We ran r2SCAN meta-GGA on MgCdTi2N4 (Pc) (remark: doubtful: the cell and its end members may not have kept one structure) and found that its energy relative to the composition-weighted average of CdTiN2 and MgTiN2 in their Pna21 forms is 23.09 meV/atom. We ran SCAN on Mg3CdTi4N8 (P1) (remark: doubtful: it includes the strain energy of another functional's geometry) and found that its energy relative to the composition-weighted average of CdTiN2 and MgTiN2 in their Pna21 forms is 36.33 meV/atom. When MgCd3Ti4N8 (P1) is calculated with r2SCAN meta-GGA (remark: doubtful: the cell and its end members may not have kept one structure), the energy relative to the composition-weighted average of CdTiN2 and MgTiN2 in their Pna21 forms is 15.00 meV/atom.